Simulation summary

Task: estimate the rVV10 result for Ti₂Nb₂SeS (Imma, orthorhombic) (under +2.25% shear between [010] and [001]) (remark: without LO-TO splitting).
Answer: highest optical phonon frequency at Γ 312 1/cm

Task: estimate the r2SCAN result for NaBrF₂ (P6₃/mmc, hexagonal) (uniaxial strain ∥ [0001]: -1.5%).
Answer: a 3.788 Å, unit-cell edge length c 11.61 Å, volumetric mass density 3.244 g/cm3, mean nearest-neighbour distance 2.083 Å, minimum distance from Br to its nearest neighbors 1.987 Å and maximum distance from Br to its first-shell neighbors 1.987 Å

Task: estimate the LDA (VWN) result for LiInTe₂ (R-3m, rhombohedral).
Answer: DOS near E_F (about ±0.2 eV) 0.310 states/eV per atom and average v_F 3.293 10⁵ m/s

Task: estimate the AM05 result for TaZrMo₂P₄ (Amm2, orthorhombic).
Answer: calculated band gap 0.00 eV

Task: estimate the HSE06 result for CaPbSO₆ (P312, trigonal) (remark: without LO-TO splitting).
Answer: highest optical phonon frequency at Γ 749 1/cm

Q: What does PBEsol give for KRhTe₂ (R-3m, rhombohedral)?
A: The elastic stiffness constant C33 is 49.73 GPa, the elastic stiffness constant C44 is 20.23 GPa, the Poisson's ratio (Hill) is 0.276, the longitudinal sound speed in the polycrystalline material is 3.551 km s⁻¹, the v_t (polycrystal) is 1.974 km s⁻¹ and the θ_D^el is 217.2 K.

Task: estimate the HSE06 result for Ti2GeO (R-3m).
Answer: calculated band gap 0.00 eV

Task: estimate the r2SCAN+D3(BJ) result for ScLuO₃ (P-6m2, hexagonal).
Answer: direction-averaged hole mass m_h (harmonic mean) 2.004 m0

Task: estimate the r2SCAN+D3(BJ)-ATM+SOC result for Sn3Se4Te2 (P3m1) (at 1 GPa).
Answer: DOS near E_F (about ±0.2 eV) 0.161 states/eV per atom

Task: estimate the PBE0 result for Zn₂GeO₄ (Cmmm, orthorhombic) (in the Zn₂SnO₄ lattice).
Answer: calculated band gap 2.93 eV
As measured, unstrained Zn2GeO4 (R-3) has a band gap of 4.68 eV.

Q: What does HSE06 give for NbZn₂Ga (P4/mmm, tetragonal)?
A: The enthalpy of formation is -0.32 eV/atom.

Task: estimate the PBEsol result for half-Heusler TaIrGe (ε_biax = +2.4% in the (110) plane, all other strains zero).
Answer: strain energy 27.92 meV/atom and avg. in-plane stress (+ = tension) 10.49 GPa

Task: estimate the LDA result for K₃BrCl₂F₆ (C2/m, monoclinic) (remark: doubtful: it includes the strain energy of another functional's geometry).
Answer: enthalpy of formation -1.94 eV/atom

Q: What does r2SCAN give for SrGa₂Se₂Te₂ (Cccm, orthorhombic)?
A: The CBM effective mass is 0.34 m0.

Task: estimate the PBEsol result for Zr₂AgAl (I4/mmm, tetragonal).
Answer: DOS near E_F (about ±0.2 eV) 0.938 states/eV per atom, average v_F 4.203 10⁵ m/s, elastic stiffness constant C11 144.5 GPa, elastic stiffness constant C12 74.65 GPa, elastic stiffness constant C13 106.2 GPa and elastic stiffness constant C33 159.6 GPa

Q: What does PBEsol give for NaGaGeSe4 (I-4)?
A: The enthalpy of formation is -0.57 eV/atom.

Q: What does r2SCAN give for Sn₆STe₅ (P-3m1, trigonal)?
A: The volumetric mass density is 6.198 g/cm3, the mean nearest-neighbour distance is 3.120 Å, the a is 4.442 Å, the unit-cell edge length c is 21.68 Å and the mean bond length between the Sn site and its 6 nearest neighbours is 3.139 Å.

Q: What does PBEsol+D3 give for Al₂SSe₂ (Imm2, orthorhombic)?
A: The mean atomic volume is 23.0 Å^3/atom.

Q: What does r2SCAN+D3(BJ) give for HgPtCl₆ (C2/m, monoclinic) (uniaxial strain ∥ [001]: +1.5%)?
A: The calculated band gap is 1.55 eV.

Task: estimate the r2SCAN result for ScCuOSe (P4/nmm).
Answer: volumetric mass density 5.704 g/cm3, mean nearest-neighbour distance 2.302 Å, a 3.687 Å, unit-cell edge length c 8.714 Å and mean bond length between the Se site and its 4 nearest neighbours 2.503 Å

Q: What does HSE06 give for ScGa₄AlSb₆ (P3m1, trigonal) (remark: doubtful: it includes the strain energy of another functional's geometry)?
A: The enthalpy of formation is -0.29 eV/atom.

Task: estimate the HISS+SOC result for MgTl₂ZnF₆ (Fm-3m, cubic).
Answer: bulk modulus K 80 GPa

Q: What does HSEsol give for La₂PdSi₃ (C2, monoclinic)?
A: The DOS near E_F (about ±0.4 eV) is 0.344 states/eV per atom.

Q: What does M08-HX give for Ga₄P₂AsSb (P-42m, tetragonal)?
A: The calculated band gap is 3.00 eV.

Q: What does MACE-MPA-0 (machine-learned potential) give for Cs₄TlBr₅ (I4, tetragonal) (ε_biax = +1% in the (001) plane, all other strains zero)?
A: The strain energy is 0.753 meV/atom and the avg. in-plane stress (+ = tension) is 0.242 GPa.

Task: estimate the PBEsol result for ZnPSe (Pmn21).
Answer: mean atomic volume 18.8 Å^3/atom

Task: estimate the GAM result for BiSb₃S₄Te₂ (Cm, monoclinic) (remark: doubtful: it includes the strain energy of another functional's geometry).
Answer: enthalpy of mixing ΔH_mix from the R3m end members Bi₂S₂Te and Sb₂S₂Te -16.44 meV/atom

Q: What does PBEsol give for Mg₄Cu₂SnGe (P-6m2, hexagonal)?
A: The min. optical phonon freq. at Γ (imag. as negative) is 31.87 1/cm.

Q: What does HSEsol give for Sn₃TeS₃Se₂ (P3m1, trigonal)?
A: The DOS near E_F (about ±0.2 eV) is 0.111 states/eV per atom.

Q: What does PET-OMat-S (machine-learned potential) give for Ca₂DyS₃ (P-3m1, trigonal)?
A: The elastic stiffness constant C44 is 55.65 GPa, the Poisson's ratio (Hill) is 0.234, the longitudinal sound speed in the polycrystalline material is 5.508 km s⁻¹, the v_t (polycrystal) is 3.246 km s⁻¹ and the θ_D^el is 380.3 K.

Task: estimate the TM result for MgScCu₂ (Fm-3m, cubic).
Answer: enthalpy of formation -0.14 eV/atom

Q: What does PBEsol give for BaMg₂CdGa (I4mm, tetragonal)?
A: The min. optical phonon freq. at Γ (imag. as negative) is 76.81 1/cm, the phonon-induced electrical resistivity parallel to the basal plane at 300 K is 38.21 uOhm cm, the c-axis resistivity due to electron-phonon scattering at 300 K is 23.09 uOhm cm, the λ is 0.501 and the electron MFP at 300 K is 6.375 nm.